Computed values

HSE06 run on AcI2Cl (Cmcm) finished: calculated least direct gap = 4.08 eV, calculated band gap with spin-orbit coupling = 3.84 eV, calculated least direct gap with spin-orbit coupling = 3.86 eV
r2SCAN+rVV10 shifted to the HSE06 gap run on Ba5P4 (Pnma) finished: calculated onset above band gap = 0.22 eV, onset of direct absorption at 10 per μm = 2.08 eV, direct absorption at 589 nm = 11 per μm, efficiency of an ideal solar cell 0.5 μm thick by direct absorption = 23.8 %
r2SCAN run on KPuO(AsO4) (C2/c) finished: energy above hull = 10 meV/atom, cohesive energy = 5.02 eV/atom, density = 5.60 g/cm³, formation energy with spin-orbit coupling = -2.391 eV/atom
r2SCAN+rVV10 run on KV3Sb5 (P6/mmm) finished: magnetisation = 0.023 T, spin polarisation at Fermi level = 32 %